DFT results

Crystal	Space group	Case	Method	Remark	Result
AuCuAsO4	I-4, No. 82	-	PBEsol+DMFT	-	largest lasting magnetic moment of any d shell in the paramagnetic regime 0.905 μ_B; maximum short-time (τ = 0) d-shell moment 0.976 μ_B
Ni3Au3Ag2	Fmm2, No. 42	-	PBEsol+DMFT	-	largest lasting magnetic moment of any d shell in the paramagnetic regime 0.488 μ_B; maximum short-time (τ = 0) d-shell moment 1.006 μ_B; effective mass enhancement 2.871
CaRu2S2O4	C2, No. 5	-	PBEsol+DMFT	-	largest lasting magnetic moment of any d shell in the paramagnetic regime 0.766 μ_B; maximum short-time (τ = 0) d-shell moment 1.843 μ_B; effective mass enhancement 1.592
HfV3S3Se5	Pm, No. 6	in the HfPt3S3Se5 lattice	PBEsol+DMFT	-	largest lasting magnetic moment of any d shell in the paramagnetic regime 1.372 μ_B; maximum short-time (τ = 0) d-shell moment 2.089 μ_B; effective mass enhancement 2.197
NbRuPdCu	Pmmm, No. 47	-	PBEsol+DMFT	-	largest lasting magnetic moment of any d shell in the paramagnetic regime 0.089 μ_B; maximum short-time (τ = 0) d-shell moment 1.721 μ_B; effective mass enhancement 1.097
VSe	P6_3/mmc, No. 194	+2% axial strain along [0001] at fixed cross-section	PBEsol+DMFT	not the ground state	largest lasting magnetic moment of any d shell in the paramagnetic regime 2.965 μ_B; maximum short-time (τ = 0) d-shell moment 3.110 μ_B
Ta2VCo	Immm, No. 71	-	PBEsol+DMFT	-	largest lasting magnetic moment of any d shell in the paramagnetic regime 0.386 μ_B; maximum short-time (τ = 0) d-shell moment 1.803 μ_B; effective mass enhancement 1.428
HfVS4	P2/m, No. 10	-	PBEsol+DMFT	-	largest lasting magnetic moment of any d shell in the paramagnetic regime 0.948 μ_B; maximum short-time (τ = 0) d-shell moment 1.916 μ_B; effective mass enhancement 1.814
MgScTiCSn	Pmmm, No. 47	uniaxial [010] strain of +1.5%	PBEsol+DMFT	-	largest lasting magnetic moment of any d shell in the paramagnetic regime 0.356 μ_B; maximum short-time (τ = 0) d-shell moment 1.629 μ_B; effective mass enhancement 1.311
Zr5VC2N4	P-6m2, No. 187	-	PBEsol+DMFT	-	largest lasting magnetic moment of any d shell in the paramagnetic regime 0.298 μ_B; maximum short-time (τ = 0) d-shell moment 1.769 μ_B; effective mass enhancement 1.124
HfNb2Pt	P4_2/mmc, No. 131	-	PBEsol+DMFT	-	largest lasting magnetic moment of any d shell in the paramagnetic regime 0.118 μ_B; maximum short-time (τ = 0) d-shell moment 1.739 μ_B; effective mass enhancement 1.085
Rh3Pt	I4/mmm	-	PBEsol+DMFT	-	largest lasting magnetic moment of any d shell in the paramagnetic regime 0.157 μ_B; maximum short-time (τ = 0) d-shell moment 1.318 μ_B; effective mass enhancement 1.201
MgMoRuIr	F-43m	-	PBEsol+DMFT	-	largest lasting magnetic moment of any d shell in the paramagnetic regime 0.292 μ_B; maximum short-time (τ = 0) d-shell moment 1.808 μ_B; effective mass enhancement 1.200
VNi	Pm-3m, No. 221	-	PBEsol+DMFT	-	largest lasting magnetic moment of any d shell in the paramagnetic regime 0.864 μ_B; maximum short-time (τ = 0) d-shell moment 2.103 μ_B; effective mass enhancement 1.797
MnGaSi	I4/mmm	+2% biaxial strain in the (001) plane	PBEsol+DMFT	-	largest lasting magnetic moment of any d shell in the paramagnetic regime 0.288 μ_B; maximum short-time (τ = 0) d-shell moment 1.833 μ_B; effective mass enhancement 1.304
CaCo2Si2	I4/mmm, No. 139	-	PBEsol+DMFT	-	largest lasting magnetic moment of any d shell in the paramagnetic regime 0.075 μ_B; maximum short-time (τ = 0) d-shell moment 1.351 μ_B; effective mass enhancement 1.210
PdTe3Se2	P2/m, No. 10	-	PBEsol+DMFT	-	largest lasting magnetic moment of any d shell in the paramagnetic regime 0.020 μ_B; maximum short-time (τ = 0) d-shell moment 0.860 μ_B; effective mass enhancement 1.011
Sc2VMoGa2	P-4m2, No. 115	-	PBEsol+DMFT	-	largest lasting magnetic moment of any d shell in the paramagnetic regime 0.300 μ_B; maximum short-time (τ = 0) d-shell moment 1.884 μ_B; effective mass enhancement 1.085
CuBC4N4	P-43m, No. 215	uniaxial [001] strain of -1.5%	PBEsol+DMFT	-	largest lasting magnetic moment of any d shell in the paramagnetic regime 0.002 μ_B; maximum short-time (τ = 0) d-shell moment 0.349 μ_B
Mo2Al3	P4/m, No. 83	-	PBEsol+DMFT	-	largest lasting magnetic moment of any d shell in the paramagnetic regime 0.154 μ_B; maximum short-time (τ = 0) d-shell moment 1.720 μ_B; effective mass enhancement 1.147
3R-NbSe2	R3m	-	PBEsol+DMFT	-	largest lasting magnetic moment of any d shell in the paramagnetic regime 0.278 μ_B; maximum short-time (τ = 0) d-shell moment 1.714 μ_B; effective mass enhancement 1.197
Fe7Pt	Im-3m	on the lattice of Fe7Ni	PBEsol+DMFT	-	largest lasting magnetic moment of any d shell in the paramagnetic regime 2.065 μ_B; maximum short-time (τ = 0) d-shell moment 2.481 μ_B
Nb3TiCN2	Imm2, No. 44	-	PBEsol+DMFT	-	largest lasting magnetic moment of any d shell in the paramagnetic regime 0.108 μ_B; maximum short-time (τ = 0) d-shell moment 1.674 μ_B; effective mass enhancement 1.113
Mg4Mn3RuAl4	Immm, No. 71	-	PBEsol+DMFT	-	largest lasting magnetic moment of any d shell in the paramagnetic regime 2.789 μ_B; maximum short-time (τ = 0) d-shell moment 3.068 μ_B
MnP	Cmcm, No. 63	-	PBEsol+DMFT	-	largest lasting magnetic moment of any d shell in the paramagnetic regime 0.480 μ_B; maximum short-time (τ = 0) d-shell moment 1.949 μ_B; effective mass enhancement 1.593
Ag2TiSe3	Imm2, No. 44	in the Ag2SnSe3 lattice	PBEsol+DMFT	-	largest lasting magnetic moment of any d shell in the paramagnetic regime 0.000 μ_B; maximum short-time (τ = 0) d-shell moment 1.500 μ_B
TaVC2	P4/mmm, No. 123	-	PBEsol+DMFT	-	largest lasting magnetic moment of any d shell in the paramagnetic regime 0.243 μ_B; maximum short-time (τ = 0) d-shell moment 1.778 μ_B; effective mass enhancement 1.220
Ti2Mo	I4/mmm, No. 139	-	PBEsol+DMFT	-	largest lasting magnetic moment of any d shell in the paramagnetic regime 0.195 μ_B; maximum short-time (τ = 0) d-shell moment 1.744 μ_B; effective mass enhancement 1.183
CoCu2Pd2	P3m1, No. 156	at a pressure of 16 GPa	PBEsol+DMFT	-	largest lasting magnetic moment of any d shell in the paramagnetic regime 1.802 μ_B; maximum short-time (τ = 0) d-shell moment 1.931 μ_B
Mo3Zn	Pm-3n, No. 223	-	PBEsol+DMFT	-	largest lasting magnetic moment of any d shell in the paramagnetic regime 0.099 μ_B; maximum short-time (τ = 0) d-shell moment 1.764 μ_B; effective mass enhancement 1.117
LaTi5Al4	P4/mmm	-	PBEsol+DMFT	-	largest lasting magnetic moment of any d shell in the paramagnetic regime 0.289 μ_B; maximum short-time (τ = 0) d-shell moment 1.679 μ_B; effective mass enhancement 1.236
Mn4Zn3GaSi4	Amm2	on the lattice of Mn4Zn3GaGe4	PBEsol+DMFT	-	largest lasting magnetic moment of any d shell in the paramagnetic regime 2.321 μ_B; maximum short-time (τ = 0) d-shell moment 2.809 μ_B